First-principles data

- ordered PbZr0.5Ti0.5O3 (P4mm, no. 99), (001) biaxial strain, ε = -1%: PBE ε⊥ (normal to the (001) plane) 3.058 %
- rutile GeO2 (P42/mnm), +1.5% biaxial strain in the (001) plane: PBE ε⊥ (normal to the (001) plane) -0.848 %
- Sr2RuNbO6 (I4/m), +1.5% biaxial strain in the (001) plane: PBEsol ε⊥ (normal to the (001) plane) -0.883 %
- InHF2 (P4/mmm), -2.4% biaxial strain in the (001) plane: PBEsol ε⊥ (normal to the (001) plane) 0.633 %
- CoTa2 (I4/mcm, no. 140), (001) biaxial strain, ε = -1%: PBE ε⊥ (normal to the (001) plane) 0.779 %
- ordered Si2.5Ge0.5C2 (I-4, no. 82), (001) biaxial strain, ε = -0.5%: PBE ε⊥ (normal to the (001) plane) 0.327 %
- N2NbZr (P4/mmm, no. 123), (001) biaxial strain, ε = +3.6%: PBE ε⊥ (normal to the (001) plane) -1.452 %
- B3Al2Sb5 (I-4m2), -0.5% biaxial strain in the (001) plane: PBE ε⊥ (normal to the (001) plane) 0.344 %